First-principles data

compound; symmetry; functional; d_NN(Pt–Ge) [angstrom]; d_NN(Ga–Ge) [angstrom]; d_NN(Y–Ge) [angstrom]
GaPt3Y2Ge4; No. 115; r2SCAN meta-GGA; 2.42; 2.58; 3.10